Q: What does HSE06 give for TaVWRu (P4mm, tetragonal)?
A: The elastic Debye temperature is 392.4 K.

Q: What does r2SCAN give for GaVO4 (C2/m)?
A: The volume is 11 Å³/atom.

Q: What does LDA give for TiRhCu2 (I4/mmm, tetragonal) (remark: doubtful: differences from other cells or methods may come from unequal k-meshes, smearings or other settings)?
A: The lowest optical phonon at the zone centre (negative if imaginary) is 168.5 cm⁻¹.

Q: What does r2SCAN give for NaInSnF6 (P312) (+0.5% biaxial strain in the (0001) plane)?
A: The volume is 18 Å³/atom.

Task: estimate the HSE06 result for Nb2Ge (P-62m, hexagonal).
Answer: density of states within about 0.2 eV of the Fermi level 0.740 states/eV per atom

Task: estimate the r2SCAN result for Nb3TiRh2 (P4mm, tetragonal) (remark: without LO-TO splitting).
Answer: top optical phonon 288 cm-1

Q: What does LDA give for Nb5Ga (P2/m, monoclinic) (+0.75% axial strain in the [100] direction)?
A: The computed band gap is 0.0 eV.

Q: What does PET-OMat-S (machine-learned potential) give for scheelite-type BaMoO4 (ε_biax = +1.5% in the (001) plane, all other strains zero)?
A: The energy relative to the unstrained cell is 3.052 meV/atom and the mean in-plane stress, positive in tension is 1.796 GPa.

Q: What does PET-MAD-S 1.6 (machine-learned potential) give for Si7C (Pmm2, orthorhombic)?
A: The volume is 17 Å³/atom.

Task: estimate the PET-MAD-S 1.6 (machine-learned potential) result for Ra2TlTaO6 (Fm-3m, cubic).
Answer: shear modulus (Hill average) 69.46 GPa, Young's modulus (Hill average) 174.5 GPa, elastic constant C11 230.8 GPa, elastic constant C12 63.43 GPa, elastic constant C44 61.33 GPa and Poisson's ratio (Hill average) 0.256

Task: estimate the mBEEF result for Ti6PtAg (Pm-3, cubic).
Answer: volume 16 Å³/atom

Task: estimate the PBEsol result for In4BiSb3 (P-43m, cubic).
Answer: volume 35 Å³/atom

Q: What does PBEsol give for MgZnSe2 (R3m, rhombohedral) (ε_biax = +1.5% in the (0001) plane) (remark: without LO-TO splitting)?
A: The top optical phonon is 287 cm-1.

Q: What does PBEsol give for RaNaSF (P4/nmm, tetragonal)?
A: The bulk modulus is 41 GPa.

Task: estimate the PBEsol+D3 result for La3Au3Bi2SbH3 (R3, rhombohedral).
Answer: energy of formation -0.7 eV/atom

Q: What does r2SCAN give for Mg3Hf2TiIr3Ga3 (Imm2) (+3.6% biaxial strain in the (001) plane, other dimensions held)?
A: The mean distance to the nearest neighbour is 2.747 Å, the shortest distance from Mg to its first shell of neighbours is 2.688 Å and the longest distance from Mg to its first shell of neighbours is 3.383 Å.